Crystal; System; Functional; Remark; Result
amorphous In-Ga-Zn oxide (In:Ga:Zn = 2:3:1); O atom (neighbours Ga at 1.88 Å (which has 5 O), Ga at 1.97 Å (5 O), In at 2.14 Å (6 O), In at 2.26 Å (6 O)), defect-free, quenched sample 3, 1 eV broadening, energy scale calibrated to ZnO's measured peak; r²SCAN with a full core hole; "not checked against measurements; a learned potential made the glass"; "O K-edge XAS peak cross-section (1st of 4 peaks) 1.14 Mb; X-ray absorption cross-section σ at the 2nd of 4 O K-edge peaks 0.86 Mb; O K-edge XAS peak height (absolute cross section, 3rd of 4 peaks) 0.66 Mb; photoabsorption cross-section σ at O K-edge peak 4 of 4 0.47 Mb"
amorphous indium-zinc oxide (5:1 In:Zn); "O atom (of a hydroxyl; neighbours Zn at 2.04 Å (which has 4 O), In at 2.25 Å (6 O), In at 2.37 Å (6 O); H at 0.969 Å; 0.97 Å from the defect) at interstitial H (charge +1; as a hydroxyl; nearest metals Zn at 2.3 Å, Zn at 2.3 Å, In at 2.5 Å, In at 2.6 Å and In at 2.7 Å), 1 eV line broadening, absolute energy scale set by the measured peak of ZnO"; r²SCAN with a full core hole; "not checked against measurements; a learned potential made the glass"; "O K-edge XAS peak cross-section (1st of 2 peaks) 1.69 Mb; X-ray absorption cross-section σ at the 2nd of 2 O K-edge peaks 1.06 Mb"
amorphous gallium-zinc oxide (1:5 Ga:Zn); O atom (neighbours Zn at 1.94 Å (which has 4 O), Zn at 1.95 Å (4 O), Zn at 2.00 Å (4 O), Zn at 2.16 Å (5 O)), sample 7, generated by quenching, no defect introduced, smeared by 1 eV, energy axis anchored to the peak position measured for ZnO; LAK with a full core hole on r²SCAN geometries; "not checked against measurements; a learned potential made the glass"; "O K-edge XAS peak cross-section (1st of 2 peaks) 1.04 Mb; X-ray absorption cross-section σ at the 2nd of 2 O K-edge peaks 0.43 Mb"
amorphous In-Ga-Zn-O (In:Ga:Zn = 5:1:3); O atom (neighbours Ga at 1.87 Å (which has 4 O), Zn at 1.96 Å (4 O), Zn at 2.04 Å (5 O), Zn at 2.08 Å (4 O)), sample 5, generated by quenching, no defect introduced, smeared by 1 eV, energy axis anchored to the peak position measured for ZnO; LAK with a full core hole on r²SCAN geometries; "not checked against measurements; a learned potential made the glass"; "O K-edge XAS peak cross-section (1st of 2 peaks) 1.61 Mb; X-ray absorption cross-section σ at the 2nd of 2 O K-edge peaks 0.43 Mb"
amorphous In-Ga oxide (In:Ga = 2:1); O atom (neighbours Ga at 1.83 Å (which has 4 O), Ga at 1.96 Å (6 O), In at 2.16 Å (6 O)), defect-free, quenched sample 2, 1 eV broadening, energy scale calibrated to ZnO's measured peak; LAK with a full core hole on r²SCAN geometries; "not checked against measurements; a learned potential made the glass"; "O K-edge XAS peak cross-section (1st of 3 peaks) 1.24 Mb; X-ray absorption cross-section σ at the 2nd of 3 O K-edge peaks 0.76 Mb; O K-edge XAS peak height (absolute cross section, 3rd of 3 peaks) 0.70 Mb"
amorphous In-Ga-Zn-O (In:Ga:Zn = 1:3:2); O atom (neighbours Ga at 1.93 Å (which has 4 O), Zn at 2.01 Å (4 O), In at 2.18 Å (6 O), In at 2.20 Å (6 O)), sample 8, generated by quenching, no defect introduced, smeared by 1 eV, energy axis anchored to the peak position measured for ZnO; LAK with a full core hole on r²SCAN geometries; "not checked against measurements; a learned potential made the glass"; "O K-edge XAS peak cross-section (1st of 2 peaks) 0.98 Mb; X-ray absorption cross-section σ at the 2nd of 2 O K-edge peaks 1.08 Mb"
amorphous InGaZnO4 (cooled at 270 K/ps); O atom (neighbours Ga at 1.80 Å (which has 4 O), Zn at 2.00 Å (5 O), In at 2.11 Å (6 O)), defect-free, quenched sample 7, 1 eV broadening, energy scale calibrated to ZnO's measured peak; r²SCAN with a full core hole; "not checked against measurements; a learned potential made the glass"; "O K-edge XAS peak cross-section (1st of 3 peaks) 1.06 Mb; X-ray absorption cross-section σ at the 2nd of 3 O K-edge peaks 0.74 Mb; O K-edge XAS peak height (absolute cross section, 3rd of 3 peaks) 0.60 Mb"
amorphous Ga-Zn oxide (Ga:Zn = 5:1); "O atom (of a hydroxyl; neighbours Ga at 2.08 Å (which has 5 O), Ga at 2.10 Å (5 O), Ga at 2.14 Å (5 O); H at 0.970 Å; 0.97 Å from the defect) at interstitial H (charge +1; as a hydroxyl; nearest metals Ga at 2.5 Å, Ga at 2.5 Å, Zn at 2.5 Å, Zn at 2.5 Å and Ga at 2.6 Å), 1 eV broadening, energy scale calibrated to ZnO's measured peak"; r²SCAN with a full core hole; "not checked against measurements; a learned potential made the glass; includes a lasting rearrangement of the glass"; "O K-edge XAS peak cross-section (1st of 4 peaks) 1.84 Mb; X-ray absorption cross-section σ at the 2nd of 4 O K-edge peaks 0.71 Mb; O K-edge XAS peak height (absolute cross section, 3rd of 4 peaks) 0.54 Mb; photoabsorption cross-section σ at O K-edge peak 4 of 4 0.52 Mb"
amorphous In-Ga-Zn oxide (In:Ga:Zn = 2:2:1); O atom (neighbours Ga at 1.96 Å (which has 4 O), Zn at 2.01 Å (4 O), Zn at 2.09 Å (4 O), In at 2.14 Å (5 O)), defect-free, quenched sample 5, 1 eV broadening, energy scale calibrated to ZnO's measured peak; LAK with a full core hole on r²SCAN geometries; "not checked against measurements; a learned potential made the glass"; "O K-edge XAS peak cross-section (1st of 3 peaks) 1.48 Mb; X-ray absorption cross-section σ at the 2nd of 3 O K-edge peaks 0.82 Mb; O K-edge XAS peak height (absolute cross section, 3rd of 3 peaks) 0.34 Mb"
amorphous gallium-zinc oxide (2:1 Ga:Zn); O atom (neighbours Ga at 1.81 Å (which has 4 O), Ga at 1.86 Å (5 O), Zn at 2.00 Å (4 O)), sample 1, generated by quenching, no defect introduced, smeared by 1 eV, energy axis anchored to the peak position measured for ZnO; LAK with a full core hole on r²SCAN geometries; "not checked against measurements; a learned potential made the glass"; "O K-edge XAS peak cross-section (1st of 3 peaks) 1.09 Mb; X-ray absorption cross-section σ at the 2nd of 3 O K-edge peaks 0.54 Mb; O K-edge XAS peak height (absolute cross section, 3rd of 3 peaks) 0.54 Mb"
amorphous In-Ga-Zn-O (In:Ga:Zn = 2:1:2); mean spectrum of 56 random O atoms, without defects, with a broadening of 1 eV, energy calibration based on the measured peak position of ZnO; r²SCAN with half a core hole; "not checked against measurements; a learned potential made the glass"; σ_abs at the only O K-edge peak 0.92 Mb
amorphous indium-gallium oxide (3:1 In:Ga); "O atom (neighbours In at 2.03 Å (which has 4 O), In at 2.11 Å (5 O), In at 2.13 Å (6 O); 3.08 Å from the defect) at an O vacancy (charge +2; the missing O was bonded to 2 In and 1 Ga; nearest metals Ga at 2.0 Å, In at 2.5 Å, In at 3.0 Å, In at 3.2 Å and Ga at 3.4 Å), 1 eV line broadening, absolute energy scale set by the measured peak of ZnO"; r²SCAN with half a core hole; "not checked against measurements; a learned potential made the glass; includes a lasting rearrangement of the glass"; "O K-edge XAS peak cross-section (1st of 4 peaks) 0.79 Mb; X-ray absorption cross-section σ at the 2nd of 4 O K-edge peaks 0.96 Mb; O K-edge XAS peak height (absolute cross section, 3rd of 4 peaks) 0.92 Mb; photoabsorption cross-section σ at O K-edge peak 4 of 4 0.44 Mb"
amorphous indium-zinc oxide (2:1 In:Zn); O atom (neighbours Zn at 1.97 Å (which has 4 O), Zn at 1.98 Å (4 O), In at 2.06 Å (4 O), In at 2.35 Å (6 O)), sample 5, generated by quenching, no defect introduced, smeared by 1 eV, energy axis anchored to the peak position measured for ZnO; r²SCAN with half a core hole; "not checked against measurements; a learned potential made the glass"; "O K-edge XAS peak cross-section (1st of 3 peaks) 1.08 Mb; X-ray absorption cross-section σ at the 2nd of 3 O K-edge peaks 0.80 Mb; O K-edge XAS peak height (absolute cross section, 3rd of 3 peaks) 0.79 Mb"
amorphous In-Ga-Zn-O (In:Ga:Zn = 3:1:2); O atom (neighbours Zn at 1.98 Å (which has 4 O), Zn at 2.08 Å (4 O), In at 2.14 Å (6 O), In at 2.16 Å (6 O)), sample 6, generated by quenching, no defect introduced, smeared by 1 eV, energy axis anchored to the peak position measured for ZnO; LAK with a full core hole on r²SCAN geometries; "not checked against measurements; a learned potential made the glass"; "O K-edge XAS peak cross-section (1st of 3 peaks) 0.87 Mb; X-ray absorption cross-section σ at the 2nd of 3 O K-edge peaks 0.94 Mb; O K-edge XAS peak height (absolute cross section, 3rd of 3 peaks) 0.78 Mb"
amorphous In-Ga-Zn oxide (In:Ga:Zn = 2:1:3); O atom (neighbours In at 2.11 Å (which has 5 O), In at 2.17 Å (6 O), In at 2.17 Å (6 O), In at 2.22 Å (6 O)), defect-free, quenched sample 7, 1 eV broadening, energy scale calibrated to ZnO's measured peak; r²SCAN with a full core hole; "not checked against measurements; a learned potential made the glass"; "O K-edge XAS peak cross-section (1st of 3 peaks) 0.98 Mb; X-ray absorption cross-section σ at the 2nd of 3 O K-edge peaks 0.61 Mb; O K-edge XAS peak height (absolute cross section, 3rd of 3 peaks) 1.09 Mb"
amorphous In-Ga-Zn-O (In:Ga:Zn = 2:1:1); "O atom (neighbours Zn at 1.91 Å (which has 4 O), Zn at 1.98 Å (4 O), In at 2.20 Å (5 O), In at 2.39 Å (6 O); 2.67 Å from the defect) at an O vacancy (charge +2; the missing O was bonded to 3 In and 1 Zn; nearest metals In at 2.2 Å, In at 2.6 Å, Zn at 2.7 Å, In at 2.7 Å and In at 3.3 Å), 1 eV line broadening, absolute energy scale set by the measured peak of ZnO"; r²SCAN with a full core hole; "not checked against measurements; a learned potential made the glass; includes a lasting rearrangement of the glass"; "O K-edge XAS peak cross-section (1st of 4 peaks) 1.03 Mb; X-ray absorption cross-section σ at the 2nd of 4 O K-edge peaks 0.63 Mb; O K-edge XAS peak height (absolute cross section, 3rd of 4 peaks) 0.45 Mb; photoabsorption cross-section σ at O K-edge peak 4 of 4 0.40 Mb"
amorphous In-Ga-Zn-O (In:Ga:Zn = 4:2:3); O atom (neighbours Ga at 1.83 Å (which has 4 O), Zn at 1.96 Å (4 O), In at 2.10 Å (5 O)), sample 6, generated by quenching, no defect introduced, smeared by 1 eV, energy axis anchored to the peak position measured for ZnO; LAK with a full core hole on r²SCAN geometries; "not checked against measurements; a learned potential made the glass"; "O K-edge XAS peak cross-section (1st of 4 peaks) 1.14 Mb; X-ray absorption cross-section σ at the 2nd of 4 O K-edge peaks 0.70 Mb; O K-edge XAS peak height (absolute cross section, 3rd of 4 peaks) 0.45 Mb; photoabsorption cross-section σ at O K-edge peak 4 of 4 0.39 Mb"
amorphous In-Ga-Zn-O (In:Ga:Zn = 1:2:1); O atom (neighbours Ga at 1.81 Å (which has 4 O), Ga at 1.85 Å (4 O), Zn at 1.98 Å (4 O)), no defects, quench no. 5, restructured to lower energy, spectral broadening 1 eV, energy calibration based on the experimental peak position of ZnO; LAK with a full core hole on r²SCAN geometries; "not checked against measurements; a learned potential made the glass"; "O K-edge XAS peak cross-section (1st of 3 peaks) 1.09 Mb; X-ray absorption cross-section σ at the 2nd of 3 O K-edge peaks 0.86 Mb; O K-edge XAS peak height (absolute cross section, 3rd of 3 peaks) 0.46 Mb"
amorphous In-Ga-Zn-O (In:Ga:Zn = 3:2:1); O atom (neighbours Ga at 1.85 Å (which has 5 O), In at 2.08 Å (6 O), In at 2.15 Å (6 O)), sample 7, generated by quenching, no defect introduced, smeared by 1 eV, energy axis anchored to the peak position measured for ZnO; r²SCAN with half a core hole; "not checked against measurements; a learned potential made the glass"; "O K-edge XAS peak cross-section (1st of 3 peaks) 0.93 Mb; X-ray absorption cross-section σ at the 2nd of 3 O K-edge peaks 1.06 Mb; O K-edge XAS peak height (absolute cross section, 3rd of 3 peaks) 0.45 Mb"
amorphous In-Ga oxide (In:Ga = 1:1); O atom (neighbours Ga at 1.84 Å (which has 4 O), Ga at 1.85 Å (4 O), In at 2.20 Å (6 O)), defect-free, quenched sample 6, 1 eV broadening, energy scale calibrated to ZnO's measured peak; LAK with a full core hole on r²SCAN geometries; "not checked against measurements; a learned potential made the glass"; "O K-edge XAS peak cross-section (1st of 3 peaks) 0.98 Mb; X-ray absorption cross-section σ at the 2nd of 3 O K-edge peaks 0.98 Mb; O K-edge XAS peak height (absolute cross section, 3rd of 3 peaks) 0.38 Mb"
amorphous indium-gallium oxide (1:2 In:Ga); O atom (neighbours Ga at 1.83 Å (which has 4 O), Ga at 2.04 Å (5 O), Ga at 2.06 Å (5 O), Ga at 2.10 Å (5 O)), sample 8, generated by quenching, no defect introduced, smeared by 1 eV, energy axis anchored to the peak position measured for ZnO; r²SCAN with a full core hole; "not checked against measurements; a learned potential made the glass"; "O K-edge XAS peak cross-section (1st of 2 peaks) 1.24 Mb; X-ray absorption cross-section σ at the 2nd of 2 O K-edge peaks 0.85 Mb"
amorphous In-Ga-Zn-O (In:Ga:Zn = 1:3:6); "O atom (neighbours Ga at 1.92 Å (which has 4 O), Ga at 2.00 Å (4 O), Zn at 2.06 Å (4 O), Zn at 2.26 Å (4 O); 2.39 Å from the defect) at an O vacancy (charge +2; the missing O was bonded to 1 Ga and 3 Zn; nearest metals Ga at 2.0 Å, Zn at 2.1 Å, Zn at 2.7 Å, Zn at 2.8 Å and Ga at 3.4 Å), 1 eV line broadening, absolute energy scale set by the measured peak of ZnO"; r²SCAN with a full core hole; "not checked against measurements; a learned potential made the glass"; "O K-edge XAS peak cross-section (1st of 2 peaks) 1.39 Mb; X-ray absorption cross-section σ at the 2nd of 2 O K-edge peaks 0.38 Mb"
amorphous In-Ga-Zn-O (In:Ga:Zn = 10:1:1); O atom (neighbours Ga at 1.89 Å (which has 4 O), In at 2.19 Å (5 O), In at 2.20 Å (5 O), In at 2.51 Å (6 O)), sample 5, generated by quenching, no defect introduced, smeared by 1 eV, energy axis anchored to the peak position measured for ZnO; LAK with a full core hole on r²SCAN geometries; "not checked against measurements; a learned potential made the glass"; "O K-edge XAS peak cross-section (1st of 3 peaks) 0.88 Mb; X-ray absorption cross-section σ at the 2nd of 3 O K-edge peaks 1.01 Mb; O K-edge XAS peak height (absolute cross section, 3rd of 3 peaks) 0.35 Mb"
amorphous In-Ga-Zn-O (In:Ga:Zn = 1:4:1); O atom (neighbours Ga at 1.87 Å (which has 4 O), Ga at 1.94 Å (6 O), Zn at 1.95 Å (4 O), Zn at 2.39 Å (5 O)), sample 8, generated by quenching, no defect introduced, smeared by 1 eV, energy axis anchored to the peak position measured for ZnO; LAK with a full core hole on r²SCAN geometries; "not checked against measurements; a learned potential made the glass"; "O K-edge XAS peak cross-section (1st of 3 peaks) 0.90 Mb; X-ray absorption cross-section σ at the 2nd of 3 O K-edge peaks 1.12 Mb; O K-edge XAS peak height (absolute cross section, 3rd of 3 peaks) 0.98 Mb"
amorphous In-Ga-Zn-O (In:Ga:Zn = 5:1:6); O atom (neighbours In at 2.11 Å (which has 5 O), In at 2.17 Å (5 O), In at 2.20 Å (5 O)), sample 6, generated by quenching, no defect introduced, smeared by 1 eV, energy axis anchored to the peak position measured for ZnO; r²SCAN with half a core hole; "not checked against measurements; a learned potential made the glass"; "O K-edge XAS peak cross-section (1st of 4 peaks) 1.07 Mb; X-ray absorption cross-section σ at the 2nd of 4 O K-edge peaks 0.92 Mb; O K-edge XAS peak height (absolute cross section, 3rd of 4 peaks) 0.51 Mb; photoabsorption cross-section σ at O K-edge peak 4 of 4 0.47 Mb"
amorphous indium-gallium oxide (1:5 In:Ga); "O atom (neighbours Ga at 1.84 Å (which has 4 O), Ga at 1.84 Å (4 O), Ga at 1.96 Å (5 O); 2.37 Å from the defect) at an O vacancy (charge +2; the missing O was bonded to 3 Ga; nearest metals Ga at 2.1 Å, Ga at 2.3 Å, Ga at 2.7 Å, Ga at 2.7 Å and Ga at 3.8 Å), 1 eV line broadening, absolute energy scale set by the measured peak of ZnO"; r²SCAN with half a core hole; "not checked against measurements; a learned potential made the glass"; "O K-edge XAS peak cross-section (1st of 2 peaks) 1.46 Mb; X-ray absorption cross-section σ at the 2nd of 2 O K-edge peaks 0.82 Mb"
amorphous In-Ga-Zn-O (In:Ga:Zn = 1:1:4); O atom (neighbours Zn at 1.97 Å (which has 4 O), Zn at 1.98 Å (5 O), In at 2.10 Å (6 O), In at 2.27 Å (5 O)), sample 6, generated by quenching, no defect introduced, smeared by 1 eV, energy axis anchored to the peak position measured for ZnO; r²SCAN with half a core hole; "not checked against measurements; a learned potential made the glass"; "O K-edge XAS peak cross-section (1st of 3 peaks) 0.73 Mb; X-ray absorption cross-section σ at the 2nd of 3 O K-edge peaks 1.15 Mb; O K-edge XAS peak height (absolute cross section, 3rd of 3 peaks) 1.15 Mb"